Simulation summary

| formula | space group | system | method | remark | result |
|---|---|---|---|---|---|
| Ge$_8$IrPd$_4$Pt | No. 2 | - | r2SCAN | - | E$_f$ -0.3 eV per atom |
| C$_6$Cs$_2$FeN$_6$Ni | No. 225 | neutral V$_{\mathrm{Cs}}$, calculated in a cell of 32 atoms | r2SCAN | - | average outward breathing displacement of the defect's nearest neighbours 0.013 Å; maximum displacement of a host atom from its unrelaxed position 0.050 Å |
| Ga$_2$InPd$_8$ (0 0 1) | No. 71 | t$_{film}$ = 6.1 Å | PBEsol+DMFT | doubtful: differences from other cells or methods may come from unequal k-meshes, smearings or other settings | quasiparticle mass enhancement 1.016 |
| K$_2$Li$_2$O$_4$Rh | No. 12 | Se$_{\mathrm{O}}$ (3-fold site), 1 of 16 replaced | r²SCAN+D3(BJ) | - | M$_{tot}$ per cell 4 μB; highest spin magnetic moment among all atomic sites 0.603 μB |
| Al$_4$CoIrRh | No. 38 | - | r2SCAN | - | atomic volume 14 Å³/atom |
| FeCo8 | C2/m | - | HSE06 | - | total magnetic moment per atom 2.0 μB per atom |
| Ge$_5$Si$_8$Sn | No. 8 | neutral Sn$_{\mathrm{Ge}}$ (next to 1 Ge, 1 Si and 2 Sn), supercell size: 28 atoms, reference: pure elements | r2SCAN | - | E$_{form}$ 0.6 eV |
| RuPt | R-3m | (10-11) surface, 9.3 Å film | HSE06 | doubtful: it includes the strain energy of another functional's geometry | surface formation energy 2.4 J/m2 |
| RuScTa$_2$ (0 1 0) | No. 71 | t$_{film}$ = 6.7 Å | LDA | - | WF 4.2 eV |
| AgCuNiSn | Ama2 | (010) surface, 8.9 Å film | LDA | - | WF 4.7 eV |
| As$_2$Hf$_4$PSb (11-20) | No. 187 | t$_{film}$ = 7.5 Å | PBEsol | - | WF 4.2 eV |
| RuTa$_5$W$_4$ (1 1 0) | No. 123 | t$_{film}$ = 9.0 Å | SCAN+rVV10 | - | density of electronic states g(E) within roughly 0.2 eV on either side of the Fermi level 0.756 states/eV per atom |
| Ba$_2$MgSn$_6$ (11-20) | No. 164 | t$_{film}$ = 6.9 Å | vdW-DF | doubtful: it includes the strain energy of another functional's geometry | surface formation energy 0.5 J/m2 |
| L21 CuNi$_2$Sb (1 1 0) | - | t$_{film}$ = 10.4 Å | r²SCAN+rVV10 | - | surface formation energy 1.4 J/m2 |
| Ca$_3$La$_5$Se$_8$ | No. 166 | neutral V$_{\mathrm{La}}$ (site 3 of 3), calculated in a cell of 32 atoms | WC | - | density of electronic states g(E) within roughly 0.4 eV on either side of the Fermi level 0.402 states/eV per atom |
| Mo$_2$Nb | No. 139 | - | BLYP | - | density of electronic states g(E) within roughly 0.2 eV on either side of the Fermi level 0.521 states/eV per atom; ⟨v$_F$⟩ 7.513 10⁵ m/s |
| NbW3Al2N6 | P1 | neutral N vacancy (site 4 of 4), 36-atom cell, from the pure elements | PBEsol | doubtful: it relaxed to a cell whose proportions differ from the given one's by over 8% | E$_{form}$ 2.1 eV |
| AsBa$_2$GaSn (1 0 0) | No. 11 | t$_{film}$ = 22.6 Å | r2SCAN | - | average nearest-neighbor distance 2.788 Å; slab thickness between the outermost nuclei 20.55 Å; minimum atomic pair distance r$_{min}$ 2.388 Å |
| Co3AuSn2 | P-3m1 | - | HSE06 | - | total magnetic moment per atom 0.7 μB per atom |
| In$_5$MgNi | No. 123 | neutral V$_{\mathrm{In}}$ (11-fold site), calculated in a cell of 28 atoms | PBEsol | - | density of electronic states g(E) within roughly 0.4 eV on either side of the Fermi level 0.450 states/eV per atom |
| Pt$_3$S$_3$Se$_5$Ti | No. 8 | Te$_{\mathrm{Se}}$ (site 5 of 5), 1 of 10 replaced | r²SCAN+D3(BJ) | - | calculated gap between the highest occupied and lowest unoccupied levels 0.149 eV |
| CdNaRbSeTe | No. 40 | - | PBEsol | - | electron effective mass m* 0.18 m_e |
| Ba$_4$Ca$_3$Mg | No. 123 | - | PBEsol | - | density of electronic states g(E) within roughly 0.4 eV on either side of the Fermi level 1.416 states/eV per atom |
| LuScInF7 | Immm | - | r2SCAN | - | average bond length from Lu to its 7 closest atoms 2.183 Å |
| As$_6$Ca$_3$Hf$_2$Y | No. 12 | - | r2SCAN | - | a 6.940 Å; lattice parameter b 12.04 Å; c-axis length 7.199 Å |
| PbSSeSn | No. 166 | - | HSE06 | - | calculated electronic band gap 0.2 eV |
| YMn6Ge6 | P6/mmm | (10-11) surface, 3.9 Å film | PBEsol | - | total magnetic moment per atom 0.3 μB per atom |
| AgMg$_4$Y | No. 51 | - | r²SCAN-L | - | density of electronic states g(E) within roughly 0.4 eV on either side of the Fermi level 0.499 states/eV per atom |
| MgZr2Rh | P4mm | - | PET-OMAD-S (machine-learned potential) | - | elastic constant C$_{44}$ 59.77 GPa; Voigt-Reuss-Hill Poisson ratio ν$_{VRH}$ 0.275; isotropic aggregate V$_P$ 4.722 km/s; transverse acoustic velocity v$_T$ in polycrystalline form 2.629 km/s; Debye temperature from elastic constants 325.9 K |
| Hf5MoRu4 | P4/mmm | - | PBEsol | without LO-TO splitting | top zone-centre optical mode 220 cm^-1 |
| Ba$_4$Ge$_4$Mg$_3$Zn | No. 44 | - | r2SCAN | - | atomic volume 30 Å³/atom |
| RuSn4 | Ccce | - | PBEsol | - | E$_f$ -0.1 eV per atom |